[r2SCAN+rVV10] ScRu2Ge2 (space group I4/mmm): DOS within ~0.4 eV of EF = 0.515 states/eV per atom
[DFT-HSE06] Ta2NbCN2 (space group Cm), neutral C monovacancy (V_C) (next to 6 Ta), supercell of 36 atoms: DOS within ~0.4 eV of EF = 0.307 states/eV per atom
[r2SCAN-L] NbWMo2Si8 (space group I4/mmm): DOS within ~0.4 eV of EF = 0.235 states/eV per atom
[DFT-HSE06] Co7Al (space group Fm-3m), neutral B interstitial defect (B_i), supercell of 32 atoms (remark: doubtful: the cells may be in different spin or electronic states, so their differences needn't come from the stated change): DOS within ~0.4 eV of EF = 0.298 states/eV per atom, spin polarization near the Fermi level = -23.71 %, total spin magnetic moment of the cell = 45.29 μB, largest on-site spin moment = 2.019 μB
[HISS] VPdNi4 (space group F-43m), Au on the Pd site (Au_Pd), 1 out of 4: DOS within ~0.4 eV of EF = 0.542 states/eV per atom
[DFT-PBEsol] BaAu3Ga2 (space group P6/mmm), neutral Au monovacancy (V_Au), supercell of 36 atoms: DOS within ~0.4 eV of EF = 0.448 states/eV per atom
[BLYP] Rh4LiSn7 (space group Imma), far pair: DOS within ~0.4 eV of EF = 0.431 states/eV per atom
[HSE03] Hf5Nb4C6 (space group P1): DOS within ~0.4 eV of EF = 0.280 states/eV per atom
[HSEsol] PdAu5In2 (space group Pbam), Zn substituting for In, 12.5% Zn: DOS within ~0.4 eV of EF = 0.280 states/eV per atom
[r2SCAN-L] V4InC2Sb (space group P-6m2): DOS within ~0.4 eV of EF = 0.783 states/eV per atom
[DFT (LDA)] Co2Ga2Sn (space group P-3m1), neutral Ga monovacancy (V_Ga), supercell of 30 atoms: DOS within ~0.4 eV of EF = 0.833 states/eV per atom
[N12] Ba3Ge2Si2 (space group Immm), As on the Si site (As_Si), 1 out of 10: DOS within ~0.4 eV of EF = 0.599 states/eV per atom
[DFT-r2SCAN] MgRh2 (space group Fd-3m), Pb substituting for Mg, 12.5% Pb: DOS within ~0.4 eV of EF = 0.970 states/eV per atom
[DFT-r2SCAN] MgPt2Zn2Ga2 (space group R-3m), Pd on the Pt site (Pd_Pt), 1 out of 8: DOS within ~0.4 eV of EF = 0.248 states/eV per atom
[DFT-PBEsol] Zr3CN (space group R3m) (remark: doubtful: the average over energy may be far from the value at the Fermi level itself, and can even change the other way): DOS within ~0.4 eV of EF = 0.546 states/eV per atom
[rVV10] Mo3ReS4Se4 (space group Imm2), neutral Re self-interstitial (Re_i), supercell of 24 atoms (remark: doubtful: the cells may differ in a second way, such as a distortion that only some of them made, so their differences needn't come from the stated change): DOS within ~0.4 eV of EF = 0.224 states/eV per atom
[mBEEF] ZrNbV2Ge2 (space group P4mm), Cr substituting for Nb, 1 in 4: DOS within ~0.4 eV of EF = 0.512 states/eV per atom, spin polarization near the Fermi level = 6.92 %, total spin magnetic moment of the cell = 2.645 μB, largest on-site spin moment = 3.404 μB
[DFT-HSE06] LaAuGa2Al4 (space group P4/mmm), Hg substituting for Ga, 1 in 8: DOS within ~0.4 eV of EF = 0.197 states/eV per atom
[rMGGAC] Zr5AgSn3 (space group P63/mcm), Ga on the Sn site (Ga_Sn), 16.7% Ga doping: DOS within ~0.4 eV of EF = 0.650 states/eV per atom
[r2SCAN+SOC] CaY2Te3 (space group P-3m1), Se substituting for Te (next to 3 Ca and 3 Y), 1 in 27: DOS within ~0.4 eV of EF = 0.384 states/eV per atom
[DFT-r2SCAN] TiCuAl5 (space group R3m), Zr substituting for Ti, 1 in 4: DOS within ~0.4 eV of EF = 0.531 states/eV per atom
[BEEF-vdW] Hf5TiN6 (space group P2/m), O on the N site (O_N) (site 4 of 4), 1 out of 12: DOS within ~0.4 eV of EF = 0.349 states/eV per atom
[vdW-DF2] MgZr2Mo (space group P4/mmm): DOS within ~0.4 eV of EF = 0.958 states/eV per atom
[HISS] KHfTe2 (space group R3m): DOS within ~0.4 eV of EF = 0.381 states/eV per atom
[DFT (LDA)] Pt2S2SeTe (space group P2/m): DOS within ~0.4 eV of EF = 0.261 states/eV per atom
[DFT-r2SCAN] Y5ZrN6 (space group C2/m): DOS within ~0.4 eV of EF = 0.125 states/eV per atom
[v2-sregTM] Hf7TiC8 (space group P4/mmm), B on the C site (B_C) (site 1 of 4), 1 out of 16: DOS within ~0.4 eV of EF = 0.171 states/eV per atom
[r2SCAN+rVV10] ZrNbCN (space group Pmm2), Se on the N site (Se_N) (next to 4 Nb and 2 Zr), 1 out of 8: DOS within ~0.4 eV of EF = 0.267 states/eV per atom
[vdW-DF-cx] TaSn2PtSe8 (space group P3m1): DOS within ~0.4 eV of EF = 0.228 states/eV per atom
[HSEsol] CaAu2Ge2 (space group I4/mmm): DOS within ~0.4 eV of EF = 0.261 states/eV per atom
[r2SCAN-L] Pd9AgBi2 (space group P4/mmm): DOS within ~0.4 eV of EF = 0.644 states/eV per atom
[DFT-HSE06] W2Mo3AlN6 (space group P3m1): DOS within ~0.4 eV of EF = 0.453 states/eV per atom